BCd₂O₅Tl (space group #12), (110) slab by r2SCAN (remark: may be polar) => E_surf 0.97 J m⁻²
Co₂GeHf (space group #225) by r2SCAN => maximum local magnetic moment 1.19 Bohr magnetons, magnetization 0.43 T, absolute spin polarisation at the Fermi level 100 %, FM stabilisation energy against the most favourable competing order 145 meV per magnetic atom
Mg₃Si₂Y₄ (space group #10), (203̄) slab by r2SCAN => E_surf 1.06 J m⁻²
FHMg₉O₁₁Zn₂ (space group #10) by r2SCAN+rVV10 => heat of formation -2.74 eV/atom
P₄Si₃ (space group #121) by r2SCAN => volume 19.0 Å³ per atom
germanium(IV) selenide (space group #43) by r2SCAN+rVV10 => ρ 4.38 g/cc, decomposition energy ΔEd (compound minus competing phases) 11 meV atom⁻¹, cohesive energy of the solid 3.44 eV/atom; vs experimental value: GeSe2 (orthorhombic): density 4.345 g/cm³; GeSe2 (phase not stated): cohesive energy 3.14 eV per atom (heats of formation)
N₂NaTa (space group #166) by r2SCAN => ρ 8.10 g/cc, cohesive energy of the solid 5.77 eV/atom
BaS₁₆Zn₁₅ (space group #186) by r2SCANh => ρ 4.11 g/cc, decomposition energy ΔEd (compound minus competing phases) 48 meV atom⁻¹
ordered InAs₀.₂₅P₀.₇₅ (space group #121) by r2SCAN+rVV10 => ρ 4.99 g/cc, decomposition energy ΔEd (compound minus competing phases) 2 meV atom⁻¹, cohesive energy of the solid 3.39 eV/atom
CsRbC2O4 (space group P21/c) by r2SCAN+rVV10 => ρ 3.66 g/cc, decomposition energy ΔEd (compound minus competing phases) 32 meV atom⁻¹, cohesive energy of the solid 5.26 eV/atom
NbO₆RbTe (space group #46) by r2SCAN => modulus of elasticity in shear 79 GPa, elastic modulus (E) 193 GPa
ordered Ta₀.₅Nb₀.₅ (space group #131), (111) slab by r2SCAN => work function Φ 3.83 eV
Ir₃Ni₂Th (space group #191), (303̄1) slab, spin-restricted by r2SCAN => work function Φ 4.46 eV
ClF₃GeSn (space group #198) by r2SCAN+rVV10 => modulus of elasticity in shear 10 GPa, elastic modulus (E) 26 GPa
As₃Ir₂Te (space group #4) by r2SCAN => volume 18.8 Å³ per atom
F₂H₄MgN₂Zn (space group #4) by r2SCAN => hole self-trapping energy 1.01 eV, hole polaron level depth (ε_pol − E_VBM) 2.41 eV
CdIn₁₀Se₆SnTe₁₂ (space group #1) by r2SCAN+rVV10 => modulus of elasticity in shear 9 GPa, elastic modulus (E) 24 GPa
O₂₁PbTa₃Y₈ (space group #5) by r2SCANh => calculated band gap with SOC 1.94 eV, decomposition energy ΔEd (compound minus competing phases) 16 meV atom⁻¹
CdCuGeO₄ (space group #14), (010) slab, slab: large by the study of adsorption in HSE06+D4 (starting from r2SCAN's structures) => OH adsorption energy (HSE06+D4) 1.24 eV
Ba₅Sb₃ (space group #193) by r2SCAN+rVV10 => modulus of elasticity in shear 15 GPa, elastic modulus (E) 38 GPa
CaNi₄Sb₂ (space group #140) by a learned potential, on a structure that the potential relaxed and DFT didn't => equilibrium volume V0 from ML force field relaxation only (no DFT relaxation) 16.17 Å³ per atom, energy of formation ΔEf from a machine-learned interatomic potential at the geometry optimized with that potential rather than DFT -0.450 eV/atom, MLIP energy above competing phases (MLIP-relaxed structure, no DFT relaxation) 8 meV atom⁻¹
Ge₃La₅ (space group #193), (112̄2) slab by r2SCAN+rVV10 => E_surf 0.98 J m⁻²
Ac3MnSi5 (space group Fdd2) by r2SCAN => net magnetic moment μ 0.42 Bohr magnetons per atom
AlNiSc (space group #189), (202̄1) slab, spin-restricted by r2SCAN => E_surf 1.69 J m⁻²
Ca₂CsO₁₂ReW₂ (space group #15) by r2SCAN => percentage area of the main crystallographic form in the equilibrium habit 68 %
AlCoFeTh (space group #51) by r2SCAN => volume 18.1 Å³ per atom
Te₄Th (space group #97), (211) slab by r2SCAN+rVV10 (remark: perhaps lowered by a distortion) => E_surf 0.38 J m⁻²
ordered CoGe₀.₂₅Si₁.₇₅ (space group #227) by r2SCAN, with faces that a learned potential relaxed and DFT didn't => nanoparticle formation energy ΔEf at a size of 5 nm, using slab models relaxed only with a machine-learned interatomic potential -0.156 eV/atom
BiOS (space group #139) by HSE06 => calculated band gap 1.09 eV
Ni₆RhZr₂ (space group #12), (021) slab by r2SCAN => E_surf 2.33 J m⁻²
NaRh2Sn2 (space group P4/mbm) by r2SCAN => bulk modulus K 122 GPa
Ca3SnSe4 (space group Cmmm) by r2SCAN+rVV10 => volume 26.4 Å³ per atom